[DFT-r2SCAN] Rh2ZnGe in Fm-3m, #225: lattice constant a = 5.996 Å
[HISS] Ca5Li in P-1, #2: volume = 41.3 Å³/atom
[DFT-HSE06] Sc3Ga in Pm-3m, neutral C interstitial, 32-atom cell, Sc-rich (remark: doubtful: it includes the strain energy of another functional's geometry): formation energy = -2.86 eV
[DFT-r2SCAN] CaNiPN(100) slab in P4/nmm, #129, 7.2 Å thin film: density of states within about 0.2 eV of the Fermi level = 0.405 states/eV per atom
[DFT-r2SCAN] Y10Ga3As3 in P-62m, #189, neutral arsenic monovacancy, calculated in a cell of 32 atoms: mean outward shift of the defect site's first shell of neighbours = 0.019 Å, largest shift of a host atom = 0.127 Å
[DFT-PBEsol] Zr2PbC MAX phase(11-20) slab, 5.1 Å thin film: work function = 3.32 eV
[r2SCAN+SOC] LaYGeSe(11-20) slab in R3m, #160, 6.3 Å thin film: density of states within about 0.2 eV of the Fermi level = 0.760 states/eV per atom
[MS-B86bl] NbV5W4 in P4/mmm, (110) surface, 4.3 Å film: density of states within about 0.2 eV of the Fermi level = 1.476 states/eV per atom
[DFT-HSE06] NiAg2Cu2Al5 in Cm: formation energy = -0.22 eV/atom
[SCAN+rVV10] Ga7AsSb6 in Imm2, #44, sulfur on the antimony site (site 3 of 3), 1 in every 12 substituted (remark: doubtful: it includes the strain energy of another functional's geometry): substitution energy = -0.18 eV
[DFT-r2SCAN] Mg3BN3 in P63/mmc, Ge substituting for B, 25% Ge: net spin moment of the cell = 1 μB, largest spin moment on one atom = 0.211 μB
[DFT-HSE06] MgYAu2 in P4/mmm, #123, neutral gold monovacancy, calculated in a cell of 32 atoms: density of states within about 0.4 eV of the Fermi level = 0.388 states/eV per atom
[PBEsol+SOC] Cs2NaVI6 in P-3m1, #164, neutral cesium monovacancy, calculated in a cell of 30 atoms: density of states within about 0.4 eV of the Fermi level = 0.520 states/eV per atom, net spin moment of the cell = 5.125 μB, largest spin moment on one atom = 1.773 μB, largest orbital moment on one atom, in size = 0.136 μB
[DFT-PBEsol] In5Bi2Te in Fmm2, #42, neutral tellurium monovacancy, calculated in a cell of 32 atoms: density of states within about 0.4 eV of the Fermi level = 0.476 states/eV per atom
[PET-OMat-S (machine-learned potential)] Mg6PtGa2 in P-62m, #189 (remark: without LO-TO splitting): highest zone-center phonon frequency = 282 cm-1
[DFT-r2SCAN] La2In in Pnma, #62: lattice constant a = 7.082 Å, lattice constant b = 5.583 Å, lattice constant c = 10.03 Å, density = 6.579 g/cm³, mean distance to the nearest neighbour = 3.322 Å, shortest distance between two atoms = 3.265 Å
[DFT-r2SCAN] Pd6Sb2P(10-10) slab in P-62m, #189, 12.0 Å thin film: theoretical band gap = 0.00 eV
[optB86b-vdW] ScHfP2(110) slab in I41/amd, #141, 9.2 Å thin film: theoretical band gap = 0.00 eV
[HSE06+D3(BJ)] Pt2BiSe3 in R-3m, #166, neutral bismuth monovacancy, 48-atom cell, chemical potentials of the pure elements (remark: doubtful: it includes the strain energy of another functional's geometry): formation energy = 0.42 eV
[DFT-PBEsol] La4RhPtTe2 in P2/m, neutral La vacancy (next to 2 Pt, 1 Rh and 3 Te), 32-atom cell, from the pure elements: formation energy = 3.60 eV
[DFT-PBEsol] CoPt2 in I4/mmm, (100) surface, 6.7 Å film: surface energy = 2.46 J/m2
[DFT-PBEsol] Mn3Fe4Co in Pmm2 (remark: doubtful): density of states within about 0.4 eV of the Fermi level = 1.194 states/eV per atom, spin polarisation near the Fermi level = 0.46 %, shear modulus (Hill average) = 179.9 GPa, Young's modulus (Hill average) = 442.9 GPa, highest zone-centre vibration of the computed cell = 318.6 cm⁻¹, largest spin moment on one atom = 0.855 μB
[DFT-r2SCAN] La3CrAl3Ge2(10-10) slab in P-62m, #189, 18.6 Å thin film: net magnetic moment = 0.38 μB/atom
[DFT-r2SCAN] Au2Sb(0001) slab in P63/mmc, #194, 8.6 Å thin film: density of states within about 0.2 eV of the Fermi level = 0.366 states/eV per atom
[rev-vdW-DF2] AgCl(11-20) slab in R3m, #160, 8.4 Å thin film: ionization energy = 6.74 eV; vs experiment: AgCl (Fm-3m): ionisation energy = 6 eV (photoemission threshold)
[DFT-r2SCAN] Ta2VO6 in P42/mnm, (100) surface, 9.5 Å film (remark: not the ground state): largest spin moment on one atom = 2.237 μB
[LAK] LaBS3 in P21/m, #11: mean electron effective mass = 0.99 m_e
[DFT (LDA)] PtNi2Si3 in R3m, Sn substituting for Si (site 1 of 3), 1 in 12 (remark: doubtful: it includes the strain energy of another functional's geometry): substitution energy = 0.44 eV
[DFT-r2SCAN] Ta2Pt9Ni in P4/mmm, #123, neutral tantalum on the platinum site (site 1 of 4), calculated in a cell of 24 atoms: mean outward shift of the defect site's first shell of neighbours = -0.018 Å, largest shift of a host atom = 0.044 Å
[GAM] Ti4Ru3 in R-3, #148 (remark: doubtful: it includes the strain energy of another functional's geometry): formation energy = -0.56 eV/atom
[mBEEF] Ni7GeSb2P2 in I4/mmm, #139, indium on the germanium site, 1 in every 4 substituted: density of states within about 0.4 eV of the Fermi level = 0.402 states/eV per atom
[SG4] Zr3InC(110) slab in C2/m, #12, 8.4 Å thin film (remark: doubtful: it includes the strain energy of another functional's geometry): surface energy = 1.92 J/m2